First-principles data

[MS1] SrPtSn₂Si in I4mm, tetragonal: ΔHf = -0.61 eV atom⁻¹
[DFT (PBEsol)] CdSnSb2 in I-42d: ΔHf = 0.00 eV atom⁻¹
[DFT (PBEsol)] ZrNi₂Ge in P6₃/mmc, hexagonal: ΔHf = -0.68 eV atom⁻¹
[AM05] Ni₄HgSb in C2/m, monoclinic (remark: doubtful: it includes the strain energy of another functional's geometry): ΔHf = 0.03 eV atom⁻¹
[DFT (PBEsol)] Ba₂Sr₂CuPdO₄Se₂ in I4̄m2, tetragonal: ΔHf = -1.81 eV atom⁻¹
[DFT (PBEsol)] MgLiVO₄ in Cmcm, orthorhombic: ΔHf = -2.57 eV atom⁻¹
[r2SCAN+rVV10] Na₂TeI₆ in P3̄1m, trigonal: ΔHf = -0.99 eV atom⁻¹
[hybrid DFT (HSE06)] Ti₂GaN in R3̄m, rhombohedral: ΔHf = -1.25 eV atom⁻¹
[r2SCAN+rVV10] CsAuC₂ in P4/mmm, tetragonal: ΔHf = 0.12 eV atom⁻¹
[RPA@r2SCAN] CsNaSe in P6̄m2, hexagonal: ΔHf = -1.26 eV atom⁻¹
[r2SCAN+D3(BJ)] Zr2PtS4Se2 in P3m1: ΔHf = -1.35 eV atom⁻¹
[DFT (r2SCAN)] Mg₆SnPbNF in F4̄3m, cubic: ΔHf = -0.78 eV atom⁻¹
[hybrid DFT (HSE06)] Sc₄In₂AsTe in Cmmm, orthorhombic: ΔHf = -0.75 eV atom⁻¹
[MS1] TiMo₂Pt in F4̄3m, cubic: ΔHf = -0.29 eV atom⁻¹
[r2SCAN+SOC] YTi₂InC in P4/mmm, tetragonal: ΔHf = -0.55 eV atom⁻¹
[PET-MAD-S 1.6 (machine-learned potential)] ordered YCl₁.₅I₁.₅ in P6̄, hexagonal (remark: doubtful: it relaxed to a cell whose proportions differ from the given one's by over 8%): ΔHf = -2.17 eV atom⁻¹
[vdW-DF-C09] HfW₂O₈ in P3̄m1, trigonal (remark: doubtful: it includes the strain energy of another functional's geometry): ΔHf = -2.63 eV atom⁻¹
[DFT (r2SCAN)] ordered CdSe₀.₂₅Te₀.₇₅ in Amm2, orthorhombic: ΔHf = -0.60 eV atom⁻¹
[WC] Li₆YLuBi₄ in C2/m, monoclinic (remark: doubtful: it includes the strain energy of another functional's geometry): ΔHf = -0.69 eV atom⁻¹
[DFT (LDA)] MgPb₂S₃ in P3m1, trigonal (remark: doubtful: it includes the strain energy of another functional's geometry): ΔHf = -0.68 eV atom⁻¹
[hybrid DFT (HSE06)] SrLuCuS3 in Cmcm: ΔHf = -1.87 eV atom⁻¹
[DFT (LDA)] LiYPdSn in F4̄3m, cubic: ΔHf = -0.89 eV atom⁻¹
[hybrid DFT (HSE06)] YZn4Ag in F-43m (remark: doubtful: it includes the strain energy of another functional's geometry): ΔHf = -0.20 eV atom⁻¹
[rSCAN] Li₂LaBiS₄ in P2/m, monoclinic (remark: doubtful: it includes the strain energy of another functional's geometry): ΔHf = -1.48 eV atom⁻¹
[DFT (r2SCAN)] ZnCd3Zr4Bi4 in I4mm: ΔHf = -0.31 eV atom⁻¹
[SOGGA] Ti3Zn2Al in P4/mmm: ΔHf = -0.28 eV atom⁻¹
[vdW-DF2] PbCdSe₂ in R3m, rhombohedral: ΔHf = -0.54 eV atom⁻¹
[DFT (r2SCAN)] ZrTi₂VN₄ in R3m, rhombohedral: ΔHf = -1.70 eV atom⁻¹
[DFT (LDA)] NbVRu in I4mm (remark: doubtful: it includes the strain energy of another functional's geometry): ΔHf = -0.17 eV atom⁻¹
[SevenNet-0 (machine-learned potential)] antiperovskite Sr₃SnO in Pm3̄m, cubic: ΔHf = -1.55 eV atom⁻¹
[r2SCAN+D4] InGaBi2S2 in Cm (remark: doubtful: it includes the strain energy of another functional's geometry): ΔHf = -0.45 eV atom⁻¹
[MACE-MPA-0 (machine-learned potential)] Sr₂ScTaO₆ in I4/m, tetragonal: ΔHf = -3.36 eV atom⁻¹